crystal; space group; case; theory; remark; result; measured
a free-standing (011) film of 8 cation layers cut from polar orthorhombic (Pca21) Hf0.5Zr0.5O2; -; polar axis c, Hf and Zr in alternate planes, 1×2 cell, with 1 × (OH⁻ added on the positive face and H⁺ added on the negative face) per 75 Å² cell; r2SCAN+rVV10; "not checked against measurements; sensitive to the arrangement of H; the k-mesh can miss a band edge"; "electron affinity (from the bulk band edge, polarization's positive face) 2.03 eV; electron affinity (from the bulk band edge, polarization's negative face) 2.67 eV"; -
tetragonal O₂Zr; -; Ag interstitial defect; r2SCAN with HSE06 band edges; "a lower state may be missing; a further charge may be stable"; "highest stable charge 4 e; lowest stable charge -1 e"; -
(3NH₂ + NH₃)/AlN(0001) with one adsorbate on each top-layer Al; -; "surface Al atom (bonded to 3 N, and to F of the adsorbate; 2.0 Å below the adsorbate-free surface's top heavy atom) beside reacted F2 (split into HF (with H from the slab, with no bond to the surface) and F (on Al)), surface coverage 1.00 nm⁻²"; r2SCAN ΔSCF on r2SCAN+rVV10 geometries; "its lab check passed, but had no case like this; the slab has an unscreened polarization field; the slab's own field lowers the top's lines by roughly 0.55 eV against the substrate's; its calibration, in a metal, may not carry over; other products may be lower"; core-level Al 2p3/2 binding energy (from the vacuum level of the adsorbate-free surface, calibrated to one measured line) 77.57 eV; -
gas-phase dissociation Mo(EtCp)2 → Mo(EtCp) + EtCp; -; -; PBE0-D3(BJ)//ωB97X-D3(BJ); not checked against measurements; bond dissociation energy at 0 K 5.39 eV; -
vapor-phase conversion of MoF₆ to Mo(N(CH₃)₂)F₅ by ligand exchange with SiH₃N(CH₃)₂ (byproduct SiH₃F); -; -; transition-state theory with Eckart tunneling on ωB97M-V//ωB97X-D3(BJ); "not checked against measurements; overstated, as the saddle lies below the reactants"; "log10 of the rate constant in cm³ molecule⁻¹ s⁻¹ (100 °C, high-pressure limit) -16.4; log10 of the rate constant in cm³ molecule⁻¹ s⁻¹ (200 °C, high-pressure limit) -16.4; log10 of the rate constant in cm³ molecule⁻¹ s⁻¹ (300 °C, high-pressure limit) -16.3; log10 of the rate constant in cm³ molecule⁻¹ s⁻¹ (400 °C, high-pressure limit) -16.2"; -
pristine Ru(0001); -; "reaction HfI4 → HfI3* + I* at a full inhibitor layer of ethanol (bound by EtOH → C2H5O* + ½ H2; 5.7 per nm²), less one molecule per cell,, cell footprint 1.57 nm², gas pressure set to 10 Pa"; transition-state theory on rev-vdW-DF2//r2SCAN+rVV10; "not checked against measurements; from a constrained structure, not a true saddle; the inhibitors move aside, over an unknown barrier; the rate leaves out the wait in a deeper state, so may be far too fast; the top may be a constrained point on the way into the layer; with estimated vibrations"; "Arrhenius activation energy of the reaction from the adsorbed state (250 °C) 0.08 eV; log10 of the rate constant of the reaction from the adsorbed state in s⁻¹ (250 °C) 11.3; log10 of the reverse rate constant in s⁻¹ (250 °C) -11.9; log10 of the reaction probability per collision (250 °C) -3.5"; -
amorphous SiO2 with 4.1 OH per nm²; -; "reaction O-H* + MoCl5 → O-MoCl4* + HCl at a full inhibitor layer of 2,2,6,6-tetramethyl-3,5-heptanedione (enol) (bound by Hthd + OH* → C11H19O2* + H2O; 1.4 per nm²), 1.45 nm² cell, gas at 10 Pa"; transition-state theory on HSE06-D3(BJ)//r2SCAN+rVV10; "not checked against measurements; one patch of a glass that a learned potential made; the reference layer relaxed to a lower form; the slab has a lower form; with estimated vibrations"; "log10 of the net rate per site in s⁻¹, ignoring competing reactions (250 °C) -4.8; log10 of the net rate per site in s⁻¹, ignoring competing reactions (400 °C) -4.1; log10 of the net rate per site in s⁻¹, ignoring competing reactions (550 °C) -3.6"; -
amorphous InGaZnO₄ with a low mass density of 5.24 g cm⁻³; -; "Ga atom (neighbours O at 1.79, 1.81 and 1.85 Å; H at 1.69 Å; nearest metal Ga at 3.02 Å; 1.69 Å from the defect) at an O vacancy holding one H (charge -1; as H on metal; the missing O was bonded to 2 Ga and 1 Zn; nearest metals Ga at 1.7 Å, Ga at 1.8 Å, Zn at 3.1 Å, Zn at 3.3 Å and In at 3.4 Å)"; LAK ΔSCF on r2SCAN geometries; "not checked against measurements; a learned potential made the glass; metals trap two of the electrons, and in HSE06 such forms are almost never as stable as charge +1; without the cell's charged background, about 0.2 eV higher per unit of positive charge"; core-level Ga 2p binding-energy shift (relative to its element's mean in the defect-free film) -0.03 eV; -
amorphous In-Ga-Zn-O (In:Ga:Zn = 1:1:2); -; "O atom (bonded to 1 In and 2 Zn; to 1 In and 3 Zn without the defect; 3.20 Å from the defect) at interstitial H (charge -1; as a hydroxyl; nearest metals Zn at 2.4 Å, Zn at 2.5 Å, Zn at 2.6 Å, In at 2.8 Å and Zn at 3.1 Å)"; r²SCAN; "not checked against measurements; a learned potential made the glass; it may ionize in a larger cell; metals trap two of the electrons, and in HSE06 such forms are almost never as stable as charge +1; without the cell's charged background, about 0.2 eV higher per unit of positive charge; with the core hole its sign may differ"; "initial-state O 1s binding-energy shift (relative to its element's mean in the defect-free film) -1.00 eV; initial-state O 1s binding-energy shift (relative to the same atom without the defect) -0.75 eV"; -
thermal ALD of PtSi on Si-terminated PtSi(011) (axes b < a < c) from Pt(CH3)3Cp, then SiH2Cl2; -; doses: 10 Pa for 2 s then 100 Pa for 10 s, with 5 s purges; a mean-field microkinetic model on r2SCAN+rVV10//rev-vdW-DF2 (worse than guessing on published processes); "this model missed its lab check; the model has no sink for the precursor's carbon, so any that stays limits growth; some by-products' volatility is assumed; no growth of PtSi, with solid C favoured; that may be false, as this functional puts deposition too far uphill"; "net Pt growth per cycle (300 °C) 0.00 atoms/nm²; net Si growth per cycle (300 °C) 0.00 atoms/nm²"; -
NbCp(CO)4 adsorbed on Si-terminated NbSi2(10-12); -; -; rev-vdW-DF2; "this method missed its lab check on binding energies; some starts fell apart, so it may be short-lived"; "harmonic free energy of adsorption at 10 Pa (200 °C) -0.06 eV; harmonic free energy of adsorption at 10 Pa (300 °C) 0.25 eV; harmonic free energy of adsorption at 10 Pa (400 °C) 0.57 eV"; -
wurtzite-type GaN with yttrium substituted on 16.7% of the cation sites; -; (0001) thin film, in-plane biaxial strain +1%, one Ga₄₀Y₈N₄₈ quasirandom supercell, homogeneous ferroelectric switching along the path through the planar h-BN-like configuration; r²SCAN; "the same calculation in r2SCAN+rVV10 missed its lab check; real films switch at far lower fields"; "intrinsic coercive field from the path's steepest slope (forward) 33.9 MV/cm; intrinsic coercive field from the path's steepest slope (backward) 34.0 MV/cm"; -
gaseous GaMe(NH2)⁺; -; singlet, cation of: amido(methyl)gallium; ωB97X-D3(BJ); -; "Ga-C distance 1.900 Å; Ga-N distance 1.748 Å; C-Ga-N angle 180 degrees"; -
Mo (833); Im3̄m, no. 229; vicinal to (211), no surface reconstruction; GGA-PBEsol; not checked against measurements; surface energy 3.42 J/m2; Mo (bcc, Im-3m): mean surface energy 2.2 J/m²
two-atom system of uncharged Ga and Te in free space; -; ΔE = E_pair − ΣE_atom, lowest electronic state identified; scalar-relativistic LDA; not checked against measurements; "interaction energy (0.8 Å apart) 462.9 eV; interaction energy (0.9 Å apart) 280.5 eV; interaction energy (1 Å apart) 171.4 eV; interaction energy (1.1 Å apart) 106.7 eV; interaction energy (1.2 Å apart) 67.41 eV; interaction energy (1.3 Å apart) 42.82 eV"; -
amorphous In-Ga-Zn-O (In:Ga:Zn = 4:2:3); -; O atom (bonded to 2 In and 2 Ga at 1.94 to 2.22 Å), pristine structure from quench run 1; r²SCAN; "such values missed their lab check; a learned potential made the glass"; "quadrupole coupling C_Q of ¹⁷O 2.88 MHz; field-gradient asymmetry η 0.42"; -
gas-phase reaction e + Ge(OH)₄ → OH⁺ + Ge(OH)₃ + 2e; -; -; B2GP-PLYP-D3(BJ)//ωB97X-D3(BJ); not checked against measurements; thermochemical threshold energy at 0 K 17.40 eV; -
gas-phase dissociation AsMe2(NHMe) → AsMe(NHMe) + CH3; -; -; CCSD(T)//ωB97X-D3(BJ); not checked against measurements; bond dissociation energy at 0 K 2.62 eV; -
monoclinic P21/c ZrO₂ co-doped with Lu (6.25%) and Ta (6.25%) on the cation sublattice; -; zero pressure, one Zr₂₈Lu₂Ta₂O₆₄ SQS; r²SCAN; not checked against measurements; energy relative to the polar Pca21 phase -47.2 meV per formula unit; -
gas-phase dissociative electron attachment e⁻ + ZnEt(OH) → ZnEt + OH⁻; -; -; CCSD(T)//ωB97X-D3(BJ); not checked against measurements; thermochemical threshold energy at 0 K 2.67 eV; -
gaseous Ni(CO)2(SMe2); -; name: dicarbonyl(dimethyl sulfide)nickel; ωB97M-V//ωB97X-D3(BJ); more diffuse functions might bind the anion more; "C 2p share of the extra electron's orbital in the relaxed anion 56 %; O 2p share of the extra electron's orbital in the relaxed anion 18 %; share of the extra electron's orbital in the relaxed anion that lies outside the free atoms' occupied shells 19 %; root-mean-square radius of the extra electron's orbital in the relaxed anion 2.6 Å"; -
I substituting for one Ir atom at a depth of 3.5 Å in Si-terminated IrSi(011); -; shortest axis b, longest axis c; rev-vdW-DF2; "a whole plane shifted sideways, so it may depend on the slab's size; metastable, as a structure with a displaced host atom lies lower"; "height of I above the clean surface's top atoms -3.43 Å; displacement of I from the lattice site 0.43 Å; distance from I to the nearest Si 2.58 Å; distance from I to the nearest Ir 2.79 Å; Bader charge of I -0.10 e; largest displacement of a host atom 0.69 Å"; -
nitrogen incorporated in place of oxygen in the amorphous In₂O₃ network; -; n-type limit (EF at the CBM), ½N₂ and ½O₂ reservoirs, O site with pre-defect bonds to In of 2.06, 2.13, 2.21 and 2.44 Å; DD-PBE0; "a learned potential made the glass; not checked against measurements, and a related check on crystals missed; one site in one model"; "formation energy (charge +1) 5.23 eV; formation energy (charge -1) 3.99 eV"; -
Ta-substituted 2H-WS₂ (P63/mmc, 4.17% of W replaced, N_Ta = 7.7×10²⁰ cm⁻³); -; layered bulk, periodic dopants (q = 0), undoped r2SCAN+rVV10 cell, w/o SOC; LAK on r2SCAN+rVV10 geometries; not checked against measurements; "shift of the valence band edge on doping (aligned at the host's cores) 0.090 eV; spectral weight kept by the valence band edge 96 %; share of the valence band edge on Ta 3.1 %; shift of the conduction band edge on doping (aligned at the host's cores) 0.038 eV; spectral weight kept by the conduction band edge 97 %; share of the conduction band edge on Ta 0.6 %"; -